Calculated properties

DFT (r2SCAN) predicts that a Ni substitutional on Ga in gallium phosphide (GaP) has a minimum Ni–P interatomic distance in charge state -3 of 2.15 angstrom and a displacement of Ni from the lattice site in charge state -3 of 0.02 angstrom.